Simulation summary

We ran transition-state theory on r2SCAN+rVV10 on tetrakis(ethylmethylamido)hafnium adsorbed on F-terminated amorphous HfO2 (6.7 F nm⁻²) (surface cell area 1.19 nm², p = 10 Pa) (remark: not checked against measurements; crowded by its periodic images; one patch of a glass that a learned potential made; the slab has a lower form) and found that its log10 of the equilibrium fractional coverage by the intact molecule at 250 °C, ignoring reactions is 0.0. We ran transition-state theory on rev-vdW-DF2//r2SCAN+rVV10 on tetrakis(dimethylamido)zirconium adsorbed on a full inhibitor layer of butanethiol (bound by BuSH → C4H9S* + ½ H2; 6.1 per nm²), less one molecule per cell, on clean tungsten (110) surface (surface cell area 1.48 nm², p = 10 Pa) (remark: not checked against measurements; the reference layer relaxed to a lower form; with estimated vibrations) and found that its log10 of the equilibrium fractional coverage by the intact molecule at 250 °C, ignoring reactions is -10.3. We ran transition-state theory on HSE06-D3(BJ)//r2SCAN+rVV10 on MoO2Cl2 adsorbed on a full inhibitor layer of octylphosphonic acid (bound by OctPO3H2 + OH* → PC8H18O3* + H2O; 4.1 per nm²) on amorphous SiO2 surface bearing 4.1 OH groups per nm² (surface cell area 1.45 nm², p = 10 Pa) (remark: not checked against measurements; one patch of a glass that a learned potential made; the slab has a lower form; with estimated vibrations) and found that its log10 of the equilibrium fractional coverage by the intact molecule at 400 °C, ignoring reactions is -9.0. When H2 adsorbed on TiN(111), with a full layer of O in the places of the next N, and H on one O in three, carrying the product of Ru(chd)(CO)3 → Ru(chd)(CO)2* + CO (0.93 nm² cell, gas at 10 Pa) is calculated with transition-state theory on rev-vdW-DF2//r2SCAN+rVV10 (remark: not checked against measurements), the log10 of the equilibrium fractional coverage by the intact molecule at 250 °C, ignoring reactions is -7.4.